Sr2HfTiO6 [P4/mmm] | PBEsol | a-axis length 4.015 Å | lattice parameter c 7.962 Å | calculated density 6.438 g/cc | mean distance to the closest neighbouring atom 2.130 Å | shortest Ti–neighbor distance in the first coordination shell 1.913 Å | d_max from Ti to its first coordination shell 2.008 Å
SiMoN2 [R-3m] | MACE-MPA-0 (machine-learned potential) (remark: without LO-TO splitting) | top zone-centre optical mode 648 cm⁻¹
cubic SrF2 [Fm-3m] | HSE06@PBE | calculated band gap 8.83 eV
GaN4Y3 [No. 215] | PET-OMat-S (machine-learned potential) | lowest zone-center optical phonon frequency (negative if imaginary) 141.8 cm⁻¹
CsCl-type MnRh | PBE | highest spin moment of any atom 3.468 μB | νH 0.301 | polycrystalline longitudinal elastic wave velocity vl 5.646 km/s | aggregate shear-wave velocity VS 3.014 km/s | Debye temperature from elastic constants 416.4 K; vs lab value: MnRh (tetragonal CuAu (L1_0) type, P4/mmm): ordered moment 2.3 μB (for Mn, 77 K, neutron diffraction)
murashkoite (FeP), biaxially strained by +2% in the (001) plane | PBEsol (remark: not the ground state) | d_max from Fe to its first coordination shell 2.337 Å | lattice strain perpendicular to the (001) planes -1.380 %
Fe12HgMg16 [No. 8] | PBE | formation energy per atom 0.18 eV/atom
FeHSe2 [No. 63] | PBEsol | spin polarization around the Fermi energy -20.31 % | highest spin moment of any atom 0.544 μB
CNi3Zn [No. 221], biaxially strained by +3% in the (001) plane | LDA (VWN) | density of states N(E) averaged over approximately EF ± 0.2 eV 0.831 states/eV per atom
YI3 [P-31m] | HSE06 | calculated band gap 3.56 eV
O2SnZn [No. 99] | rev-vdW-DF2 | average volume per atom 17.3 Å³ per atom
O8Pb6Si [No. 186] | HSE06@PBE | calculated band gap 3.23 eV
O6RuSr2Ti [No. 123] | r2SCAN | average volume per atom 12.1 Å³ per atom
Mn2O6SbSc [No. 225] | PBEsol (remark: not the ground state) | formation energy per atom -1.50 eV/atom
AgAsF4 [No. 65] | HSE06@PBE | calculated min. direct gap 3.899 eV
cubic double perovskite Ba2O6WZn, under uniaxial strain of +2.4% in the [110] direction, other dimensions fixed | PET-MAD-S 1.6+D3(BJ) (machine-learned potential) | strain energy 5.361 meV/atom | uniaxial normal stress (compression negative) 5.242 GPa